dissociative electron ionisation of an isolated GaH(PH3) molecule into Ga(PH3)⁺, atomic hydrogen and 2 outgoing electrons
functional: B2GP-PLYP-D3(BJ)//ωB97X-D3(BJ)
remark: not checked against measurements
minimum energy thermochemically required for the reaction at 0 K: 8.01 eV

amorphous SiO2 with 4.1 OH per nm², reaction [C4H9O3P]H* + HfI4 → [C4H9O3P]HfI3* + HI at a full inhibitor layer of butylphosphonic acid (bound by BuPO3H2 + OH* → PC4H10O3* + H2O; 3.4 per nm²), less one molecule per cell,, 1.45 nm² cell, gas at 10 Pa
functional: transition-state theory on optB88-vdW//r²SCAN+rVV10
remark: not checked against measurements; from a constrained structure, not a true saddle; one patch of a glass that a learned potential made; the products lie above the transition state; the slab has a lower form; with estimated vibrations
Arrhenius activation energy Ea with the adsorbed state as initial state, T = 250 °C: 0.45 eV
log10 k_fwd (k_fwd in s⁻¹, adsorbed reactant) at 250 °C: 8.8
log10 of the reactive sticking coefficient at 250 °C: 0.0

originally bare (010) face of alpha-MoO3 with 0.8 oxygen atoms removed per square nanometer and 2 F put in place of each, reaction O(surface) + 2 HF(g) → 2 F(surface) + H2O(g), periodic surface cell, 1.29 nm² in area
functional: RPA@PBEsol//r²SCAN+rVV10
remark: not checked against measurements; the slab may be too thin
average ΔE of reaction over the coverage range from zero to the present coverage: 0.32 eV

gas-phase reaction SiMe3(NHSiMe3) → SiMe3 + NHSiMe3
functional: CCSD(T)//PBE0-D3(BJ)
remark: not checked against measurements
BDE_298: 484.1 kJ/mol